At the PBEsol ΔSCF on r2SCAN+rVV10 geometries level, a Hf atom (in C5H6HfO; bonded to O and 5 C, and to 3 O of the surface) of the adsorbed product of the step (O)2Hf(C5H5)(NMe2)* + H2O → (O)2Hf(C5H5)(OH)* + HNMe2 (earlier: HfCp(NMe2)3 binds at O-H and loses NMe2 as HNMe2, then the grafted group loses NMe2 as HNMe2 to another O-H) on hydroxylated monoclinic HfO2(-111), with 2.3 terminal OH and 2.3 bridging OH per nm² (coverage 0.76 per nm²) (remark: not checked against measurements; the product may have lower forms; less sure for a transition metal in a compound) shows a hafnium 4f7/2 binding energy minus that of hafnium bonded to 3 nitrogen and 5 carbon atoms in gaseous HfCp(NMe2)3 of 0.68 eV.